According to optB88-vdW, a (110) slab of L21 Ru₂TiSi (d_slab = 6.3 Å) has a density of states N(E) averaged over approximately EF ± 0.2 eV of 0.615 states/eV per atom. According to r²SCAN+rVV10, Sr4Ni4Sb3AsN2 (space group P1) (remark: doubtful: it includes the strain energy of another functional's geometry) has a mixing enthalpy with respect to C2/m Sr₂Ni₂As₂N and C2/m Sr₂Ni₂Sb₂N of 11.00 meV atom⁻¹. According to r²SCAN0, O substituting for N in antiferroelectric NaCN (space group Pmmn) (1 in 16) has a calculated largest energy gap near the Fermi level of 4.605 eV, a calculated gap between the highest occupied and lowest unoccupied levels of 2.929 eV, a total magnetic moment per cell of 1 μB and a highest spin magnetic moment among all atomic sites of 0.215 μB. At the PET-OMAD-S (machine-learned potential) level, a (11-20) slab of PtRu₆ (space group R-3m) (d_slab = 4.0 Å) shows a surface energy σ of 3.05 J/m2. According to DFT-HSE06, a neutral Pt-on-Au antisite (site 2 of 2) in PtAu2Zn (space group I-4m2) (32-atom cell) has a density of states N(E) averaged over approximately EF ± 0.4 eV of 0.215 states/eV per atom. At the HLE17 level, a (010) slab of MoCaBa₂O₆ (space group C2/m) (d_slab = 11.7 Å) shows an E_vac − E_VBM of 6.41 eV. According to DFT-PBEsol, Sn₃Pd₁₂Sc (space group P4/mmm) (remark: doubtful: the average over energy may be far from the value at the Fermi level itself, and can even change the other way) has a density of states N(E) averaged over approximately EF ± 0.4 eV of 0.449 states/eV per atom. According to HISS, a (100) slab of GaTi₃ (space group Pmmn) (d_slab = 6.9 Å) has a calculated band-gap energy of 0.00 eV. According to DFT-r2SCAN, a thin (100)-oriented layer of AlAu₂Ca₂ (thickness: approx. 15 Å, indexing: ordered cell, substitution: Ag for outermost Au) has a vacuum work function of 2.81 eV. At the DFT-r2SCAN level, a (001) slab of PtCoSi₂ (space group P2₁) (d_slab = 9.4 Å) shows a density of states N(E) averaged over approximately EF ± 0.2 eV of 0.540 states/eV per atom. According to rVV10, Cr₂TiTe₅S (space group Cm) has an E_form of -0.41 eV per atom. At the DFT-PBEsol level, In₇Pd₂Ca (space group I4/mmm) shows a lowest zone-centre optic mode frequency (negative when imaginary) of 49.16 cm^-1. At the MS-PBEl level, a (100) slab of ordered PdSe₀.₅S₁.₅ (space group P2₁) (d_slab = 11.5 Å) (remark: doubtful: it includes the strain energy of another functional's geometry) shows a surface energy σ of 0.50 J/m2. At the DFT-HSE06 level, a (100) slab of SnAgBa (space group P4/nmm) (d_slab = 9.7 Å) shows a vacuum work function of 2.97 eV. According to DFT-HSE06, Pd2NiTe6 (space group P-31m) has a density of states N(E) averaged over approximately EF ± 0.4 eV of 0.369 states/eV per atom. According to DFT-PBEsol, WV₄ (space group R-3m) has a lowest zone-centre optic mode frequency (negative when imaginary) of 185.3 cm^-1. At the AM05 level, the neutral point defect Cu(Mg) (next to 1 Cu, 12 Mg and 1 Y) in CuYMg₁₁ (space group C2/m) (supercell of 52 atoms) shows a density of states N(E) averaged over approximately EF ± 0.4 eV of 0.504 states/eV per atom. According to EAM (force field), CuCo₂Ti₃ (space group P4/mmm) has a V/N of 14.4 Å^3/atom. At the rVV10 level, ZrI₂Cl (space group Amm2) shows a bulk modulus of 15 GPa. According to HISS, Fe3Ni (space group R-3m) has a net spin moment of 2.41 μB/atom. At the TASK level, a (11-20) slab of BiSn₂Zn (space group R3m) (d_slab = 4.4 Å) (remark: doubtful) shows a density of states N(E) averaged over approximately EF ± 0.2 eV of 0.147 states/eV per atom. At the rMS-RPBEl level, SnNiSb (space group R-3m) shows an E_form of -0.16 eV per atom. At the HLE17 level, a sheet of Sr2SnI6 (space group C2/m) (1 layer) shows an E_vac − E_VBM of 7.66 eV. According to DFT-r2SCAN, a (001) slab of RhLaSi (space group P2₁3) (d_slab = 12.7 Å) has a density of states N(E) averaged over approximately EF ± 0.2 eV of 0.559 states/eV per atom. According to r²SCAN+D3(BJ), the point defect P(S) (next to 3 Hf) in TaHfS₂Se₂ (space group P3m1) (sublattice concentration 1/8) has a ΔE_sub of 2.40 eV. According to DFT (LDA), a (100) slab of BiMgRb (space group P4/nmm) (d_slab = 4.9 Å) (remark: doubtful: it includes the strain energy of another functional's geometry) has a surface energy σ of 0.40 J/m2. According to DFT-PBEsol, a (001) slab of In₂Ca₄O (space group I4₁/amd) (d_slab = 6.8 Å) has a vacuum work function of 3.13 eV. According to HSEsol, the neutral point defect V(Ga) (site 2 of 3) in AlGa₄Cu₃La₂ (space group P-4m2) (supercell of 30 atoms) has a density of states N(E) averaged over approximately EF ± 0.4 eV of 0.418 states/eV per atom. At the DFT-r2SCAN level, a (10-10) slab of Sn₂Al₃FeY₃ (space group P-62m) (d_slab = 6.2 Å) shows a vacuum work function of 3.75 eV. At the r²SCAN+D3(BJ) level, Zn substituting for Ru in RuB (space group P-6m2) (5.56% Zn) shows a density of states N(E) averaged over approximately EF ± 0.4 eV of 0.296 states/eV per atom. At the r²SCAN+SOC level, a (11-20) slab of WNbSi₂C₄ (space group P3m1) (d_slab = 4.7 Å) (remark: doubtful: it includes the strain energy of another functional's geometry) shows a surface energy σ of 2.07 J/m2. At the DFT-r2SCAN level, YbRh6P4 (space group P3) (remark: doubtful) shows a density of states N(E) averaged over approximately EF ± 0.4 eV of 1.628 states/eV per atom.